Calculated properties

We ran DFT (r2SCAN) on In2SiO5 (C2/c) and found that its computed energy gap is 2.47 eV.

We ran DFT-PBEsol on the Ni3FeGe4 (101) surface (Pm) and found that its surface energy γ is 1.71 J/m².

We ran r²SCAN+U on KCoC2O6 (R-3) and found that its net spin moment is 0.00 Bohr magnetons per atom.

When PaCsSe3 (Pnma) is calculated with HSEsol, the computed energy gap is 2.37 eV.

We ran DFT (r2SCAN) on the BiTiLa (112) surface (P4/nmm) and found that its electron work function is 2.86 eV.

We ran diffusion Monte Carlo on cohesion (with LDA's fixed nodes) on Mg3SeO6 (R-3) and found that its DMC cohesive energy is 4.51 eV/atom.

We ran DFT (r2SCAN) on HfNbNi2 (R3m) and found that its heat of formation is -0.30 eV/atom.

When HP-Bi2O3 is calculated with optB86b-vdW, the net spin moment is 0.00 Bohr magnetons per atom.

When Bi2SiTe5 (P2/m) is calculated with r²SCAN+rVV10, the heat of formation is -0.15 eV/atom.

When Al2CuSbO6 (P1) is calculated with r²SCAN+rVV10, the atomic volume is 10.2 Å^3/atom.

When the InNaO2 (10-14) surface (R-3m) is calculated with DFT (r2SCAN), the ionization potential (IP) is 5.27 eV.

We ran DFT (r2SCAN) on Mo2WN6 (R-3m) and found that its volumetric mass density is 8.94 g/cc, its E_hull (compound itself excluded from the hull) is 170 meV per atom, its cohesive energy E_c is 5.61 eV/atom and its electronic DOS g(E_F) is 0.11 per eV per atom.

We ran r²SCAN+rVV10 on BiPd2ZrS6 (P21/m) and found that its volumetric mass density is 5.44 g/cc, its E_hull (compound itself excluded from the hull) is 61 meV per atom, its cohesive energy E_c is 4.38 eV/atom and its electronic DOS g(E_F) is 0.02 per eV per atom.

When SiF4 (I-43m) is calculated with r²SCAN+rVV10, the B_0 is 12 GPa.

We ran r²SCAN+rVV10 on IrSnO4 (P21/c) and found that its net spin moment is 0.00 Bohr magnetons per atom.

We ran DFT (r2SCAN) on Ti3Zn2O8 (P3) and found that its volumetric mass density is 3.72 g/cc, its E_hull (compound itself excluded from the hull) is 173 meV per atom and its cohesive energy E_c is 5.70 eV/atom. As measured, ZnTi1.5O4 (alloy, spinel, Fd-3m) has a density of 4.52 g/cm³ (X-ray density).

When CrMo2V (P4/nmm) is calculated with DFT (r2SCAN), the volumetric mass density is 8.59 g/cc, the E_hull (compound itself excluded from the hull) is 90 meV per atom, the cohesive energy E_c is 4.86 eV/atom and the electronic DOS g(E_F) is 0.48 per eV per atom.

We ran r²SCAN+rVV10 on SnTeO4 (C2) and found that its volumetric mass density is 6.52 g/cc, its E_hull (compound itself excluded from the hull) is 102 meV per atom and its cohesive energy E_c is 4.34 eV/atom.

When V2SrKO5F (P4/mmm) is calculated with DFT (r2SCAN), the modulus of rigidity is 105 GPa and the Young's modulus is 259 GPa.

When the (021) surface of K2Se2O7 (C2) is calculated with DFT (r2SCAN), the surface energy γ is 0.18 J/m².

We ran DFT (r2SCAN) on NbZrO4 (C2/c) and found that its largest site-resolved magnetic moment is 0.43 μ_B, its saturation magnetisation μ_0M_s is 0.00 T and its ferromagnetic stabilization energy relative to the lowest competing magnetic order is -8 meV per magnetic atom.

When AlIn2AsP2 (P2) is calculated with r²SCAN+rVV10, the atomic volume is 24.4 Å^3/atom.

We ran DFT (HSE06) on AgOF (P-1) and found that its E_g (HSE06 starting point for G₀W₀) is 1.80 eV.

When Ag2MgSnS4 (P-42m) is calculated with DFT (r2SCAN), the computed energy gap is 0.94 eV.

When KSr2Ni2O6 (C2) is calculated with r²SCAN+U, the computed E_g (direct) is 1.31 eV.

When Nb2Cu3O8 (P-1) is calculated with r²SCAN+U, the energy gain of the lowest magnetic state found (collinear or noncollinear) over the trial's own order is 0.7 meV per magnetic atom, the stabilisation energy of non-collinear magnetic order at fixed crystal structure is 0.0 meV per magnetic atom, the E(lowest collinear) − E(noncollinear) is 0.0 meV per magnetic atom, the energy gain of noncoplanar order over the lowest coplanar or collinear state is 0.0 meV per magnetic atom, the E_FM − E_min (minimum over collinear and non-collinear orders) is 7 meV per magnetic atom and the net magnetization μ₀M with unconstrained spin directions is 0.00 T.

When NiCrGdSmSi4 (Pmmn) is calculated with DFT (r2SCAN) (remark: 4f moments left out), the largest site-resolved magnetic moment is 7.09 μ_B, the saturation magnetisation μ_0M_s is 0.00 T, the magnitude of the spin polarisation P at the Fermi energy is 0.00 % and the ferromagnetic stabilization energy relative to the lowest competing magnetic order is -135 meV per magnetic atom.

We ran r²SCAN+U on BaGe2VO6 (C2/c) and found that its atomic volume is 13.6 Å^3/atom.

We ran DFT-PBEsol on RuFe (P63/mmc) and found that its B_0 is 267 GPa.

We ran r²SCAN+U on MoNi3O6 (C2/m) (remark: the magnetic order is undecided) and found that its largest site-resolved magnetic moment is 1.71 μ_B, its saturation magnetisation μ_0M_s is 0.11 T and its ferromagnetic stabilization energy relative to the lowest competing magnetic order is -60 meV per magnetic atom.

When CrMnBO4 (Pnma) is calculated with r²SCAN+U, the net spin moment is 0.00 Bohr magnetons per atom.

When Be2ZnSi3N6 (Cm) is calculated with a learned potential, harmonic, on a structure that the potential relaxed and DFT didn't, the lowest Γ-point optical phonon frequency from a machine-learned potential (negative if imaginary) is 207 1/cm, the highest zone-centre mode wavenumber from an ML force field neglecting LO/TO splitting is 1006 1/cm, the lowest vibrational wavenumber among modes that double the unit cell (machine-learned force field, negative when imaginary) is 145 1/cm, the most negative phonon frequency (MLIP, 0 if no imaginary modes) is 0 1/cm, the upper limit of the phonon spectrum predicted by an ML potential is 1153 1/cm and the first moment of the normalised phonon DOS from a machine-learned potential is 585 1/cm.